Simulation summary

Crystal, Space group, Method, Volume [Å³ per atom]
As4Fe2Na4Os, I-42m, r2SCAN+rVV10, 20